Task: estimate the r²SCAN+rVV10 result for Co4Ca2Ge3P(001) (P4mm, No. 99).
Answer: surface energy 1.37 J/m2

Task: estimate the r²SCAN+rVV10 result for CdNa2S2(10-12) (P3m1, No. 156).
Answer: surface energy 0.46 J/m2

Task: estimate the DFT (r2SCAN) result for Ga2Mg3La(311) (C2/m, No. 12).
Answer: surface energy 0.91 J/m2

Task: estimate the DFT (r2SCAN) result for ZrSc4O(21-1) (C2/c, No. 15).
Answer: surface energy 1.45 J/m2